1. Ce3NpO8 (space group R-3m, No. 166): PBEsol share of the equilibrium shape on its main form of face 75 %, flatness of the equilibrium shape 1, sphericity of the equilibrium shape 0.86
2. Sc4GeS3 (space group I4/mmm): r2SCAN (remark: 100% if the elements aren't told apart) share of the equilibrium shape on its main form of face 68 %
3. ScZr4N5 (space group I4/m, No. 87): r2SCAN (remark: 100% if the elements aren't told apart) share of the equilibrium shape on its main form of face 67 %
4. Mn5FeCo6 (space group Cmmm): r2SCAN (remark: 31% if the elements aren't told apart) share of the equilibrium shape on its main form of face 18 %
5. CdZn2Se3 (space group Cc, No. 9): r2SCAN+rVV10 share of the equilibrium shape on its main form of face 33 %, sphericity of the equilibrium shape 0.90
6. Hf6C5O (space group C2/m, No. 12): r2SCAN (remark: 100% if the elements aren't told apart) share of the equilibrium shape on its main form of face 67 %
7. Cd2ZnSe3 (space group Cc, No. 9): r2SCAN+rVV10 share of the equilibrium shape on its main form of face 33 %, sphericity of the equilibrium shape 0.90
8. Dy5Bi4Te (space group I4/m, No. 87): r2SCAN+rVV10 (remark: 100% if the elements aren't told apart) share of the equilibrium shape on its main form of face 67 %
9. Ta6Nb5Rh (space group Immm): r2SCAN (remark: 67% if the elements aren't told apart) share of the equilibrium shape on its main form of face 40 %
10. FeCo2Sn3 (space group Pmma, No. 51): r2SCAN (remark: 35% if the elements aren't told apart) share of the equilibrium shape on its main form of face 29 %
11. Tb4InSe3 (space group I4/mmm): r2SCAN+rVV10 (remark: 89% if the elements aren't told apart) share of the equilibrium shape on its main form of face 60 %
12. MgHf4N5 (space group I4/m, No. 87): r2SCAN (remark: 96% if the elements aren't told apart) share of the equilibrium shape on its main form of face 63 %